DFT results

B6 Mg1 Nb2 (space group P6/mmm, #191) was studied in PBEsol, where its second-order elastic constant C$_{33}$ equals 463.9 GPa, its second-order elastic constant C$_{44}$ equals 234.4 GPa, its Poisson's ratio (Hill) equals 0.144, its longitudinal wave velocity of the polycrystalline aggregate equals 10.08 km s⁻¹, its transverse sound velocity v$_t$ of the polycrystalline aggregate equals 6.501 km s⁻¹ and its Debye temperature from elastic constants equals 1019 K.
Within PBEsol, TaTi3Ge2 (space group I4mm) is found to have a second-order elastic constant C$_{33}$ of 318.2 GPa, a second-order elastic constant C$_{44}$ of 73.83 GPa, a Poisson's ratio (Hill) of 0.319, a longitudinal wave velocity of the polycrystalline aggregate of 5.436 km s⁻¹, a transverse sound velocity v$_t$ of the polycrystalline aggregate of 2.802 km s⁻¹ and a Debye temperature from elastic constants of 372.3 K.
Cu2 Hf3 Rh1 (space group P4/mmm, #123) was studied in PBEsol, where its second-order elastic constant C$_{33}$ equals 188.0 GPa, its second-order elastic constant C$_{44}$ equals 54.95 GPa, its Drude ħω_p (rms average over x, y and z) equals 4.185 eV, its ab-plane unscreened plasma frequency equals 4.476 eV, its Drude plasma frequency for light polarized along c equals 3.532 eV and its direction-averaged ρλ equals 8.979 10⁻¹⁶ Ω m².
B1 Mg3 N3 (space group P4/mmm, #123) was studied in PBEsol, where its second-order elastic constant C$_{33}$ equals 267.3 GPa, its second-order elastic constant C$_{44}$ equals 20.64 GPa, its Poisson's ratio (Hill) equals 0.313, its longitudinal wave velocity of the polycrystalline aggregate equals 8.175 km s⁻¹, its transverse sound velocity v$_t$ of the polycrystalline aggregate equals 4.264 km s⁻¹ and its Debye temperature from elastic constants equals 645.0 K.
Within LDA, Sb2 Te1 Y3 (space group P-3m1, #164) is found to have a second-order elastic constant C$_{33}$ of 102.7 GPa, a second-order elastic constant C$_{44}$ of 61.97 GPa, a Poisson's ratio (Hill) of 0.251, a longitudinal wave velocity of the polycrystalline aggregate of 4.434 km s⁻¹, a transverse sound velocity v$_t$ of the polycrystalline aggregate of 2.556 km s⁻¹ and a Debye temperature from elastic constants of 279.2 K.
Ir1 Si1 Sr1 (space group P4/nmm, #129) was studied in PBEsol, where its second-order elastic constant C$_{33}$ equals 23.81 GPa, its second-order elastic constant C$_{44}$ equals 29.39 GPa, its Drude ħω_p (rms average over x, y and z) equals 3.668 eV, its ab-plane unscreened plasma frequency equals 3.323 eV, its Drude plasma frequency for light polarized along c equals 4.275 eV and its direction-averaged ρλ equals 18.41 10⁻¹⁶ Ω m².
Mo1 Pt3 Zn2 (space group P4/mmm, #123) was studied in PBEsol, where its second-order elastic constant C$_{33}$ equals 296.0 GPa, its second-order elastic constant C$_{44}$ equals 98.36 GPa, its Poisson's ratio (Hill) equals 0.313, its longitudinal wave velocity of the polycrystalline aggregate equals 4.754 km s⁻¹, its transverse sound velocity v$_t$ of the polycrystalline aggregate equals 2.481 km s⁻¹ and its Debye temperature from elastic constants equals 340.4 K.
Sr2SeTe (space group R-3m) was studied in PBEsol, where its second-order elastic constant C$_{33}$ equals 63.81 GPa, its second-order elastic constant C$_{44}$ equals 33.58 GPa, its Poisson's ratio (Hill) equals 0.241, its longitudinal wave velocity of the polycrystalline aggregate equals 3.904 km s⁻¹, its transverse sound velocity v$_t$ of the polycrystalline aggregate equals 2.282 km s⁻¹ and its Debye temperature from elastic constants equals 235.1 K.
Within HSE06, Al2 Pt1 Sr1 Zn1 (space group I4mm, #107) is found to have a second-order elastic constant C$_{33}$ of 112.8 GPa, a second-order elastic constant C$_{44}$ of 40.88 GPa, a Poisson's ratio (Hill) of 0.302, a longitudinal wave velocity of the polycrystalline aggregate of 4.137 km s⁻¹, a transverse sound velocity v$_t$ of the polycrystalline aggregate of 2.205 km s⁻¹ and a Debye temperature from elastic constants of 267.3 K.
Within PBEsol, Ca1 Cu3 Ge1 (space group P4mm, #99) is found to have a second-order elastic constant C$_{33}$ of 147.8 GPa, a second-order elastic constant C$_{44}$ of 38.80 GPa, a Drude ħω_p (rms average over x, y and z) of 6.316 eV, an ab-plane unscreened plasma frequency of 5.596 eV, a Drude plasma frequency for light polarized along c of 7.551 eV and a direction-averaged ρλ of 9.811 10⁻¹⁶ Ω m².
Within r2SCAN+D3(BJ), NbWS3Se (space group P3m1) is found to have a second-order elastic constant C$_{33}$ of 59.65 GPa, a second-order elastic constant C$_{44}$ of 12.23 GPa and a Poisson's ratio (Hill) of 0.250.
Within PBEsol, Mg2 Ni3 W1 (space group P4/mmm, #123) is found to have a second-order elastic constant C$_{33}$ of 168.6 GPa, a second-order elastic constant C$_{44}$ of 99.28 GPa, a Poisson's ratio (Hill) of 0.278, a longitudinal wave velocity of the polycrystalline aggregate of 5.199 km s⁻¹, a transverse sound velocity v$_t$ of the polycrystalline aggregate of 2.884 km s⁻¹ and a Debye temperature from elastic constants of 403.6 K.
Within PBEsol, Ba3La2Y2O9 (space group R3) is found to have a second-order elastic constant C$_{33}$ of 187.6 GPa, a second-order elastic constant C$_{44}$ of 33.48 GPa, a highest Gamma-point phonon wavenumber of the calculated cell of 620.5 cm-1, a mixing enthalpy with respect to R3 Ba$_3$Y$_4$O$_9$ and R3 Ba$_3$La$_4$O$_9$ of -6.871 meV/atom, a Poisson's ratio (Hill) of 0.323 and a longitudinal wave velocity of the polycrystalline aggregate of 5.150 km s⁻¹.
Ag1 Au1 Cu2 Sn2 (space group I4mm, #107) was studied in PBEsol, where its second-order elastic constant C$_{33}$ equals 181.4 GPa, its second-order elastic constant C$_{44}$ equals 20.24 GPa, its Poisson's ratio (Hill) equals 0.370, its longitudinal wave velocity of the polycrystalline aggregate equals 3.640 km s⁻¹, its transverse sound velocity v$_t$ of the polycrystalline aggregate equals 1.652 km s⁻¹ and its Debye temperature from elastic constants equals 212.5 K.
Ag2 Au1 In1 (space group P4/mmm, #123) was studied in PBEsol, where its second-order elastic constant C$_{33}$ equals 111.8 GPa, its second-order elastic constant C$_{44}$ equals 31.12 GPa, its Poisson's ratio (Hill) equals 0.426, its longitudinal wave velocity of the polycrystalline aggregate equals 3.207 km s⁻¹, its transverse sound velocity v$_t$ of the polycrystalline aggregate equals 1.149 km s⁻¹ and its Debye temperature from elastic constants equals 148.1 K.
As2 Hg1 K2 Na2 (space group R-3m, #166) was studied in LDA, where its second-order elastic constant C$_{33}$ equals 59.44 GPa, its second-order elastic constant C$_{44}$ equals 1.18 GPa, its Poisson's ratio (Hill) equals 0.388, its longitudinal wave velocity of the polycrystalline aggregate equals 2.818 km s⁻¹, its transverse sound velocity v$_t$ of the polycrystalline aggregate equals 1.206 km s⁻¹ and its Debye temperature from elastic constants equals 129.6 K.